[r2SCAN] BaMg2Sb2 (#15): shortest Mg–X distance (X any atom) = 2.795 angstrom